Computed values

Ru2IrRhCo5Pt (space group Cm) / r2SCAN meta-GGA / magnetic moment 1.21 μB/atom
monoclinic hafnium titanium vanadium selenide Hf2Ti2VSe10 (space group C2/m), 2D sheet, 1 ML / HSE06+D3(BJ) / magnetic moment 0.12 μB/atom
tetragonal K2RuCl4Br2 (space group I4/mmm), (101)-oriented surface, 11.4 Å thick film / vdW-DF-C09 / magnetic moment 0.22 μB/atom
cubic iron indium carbide Fe7InC2 (space group Fm-3m) / r2SCAN meta-GGA / magnetic moment 1.78 μB/atom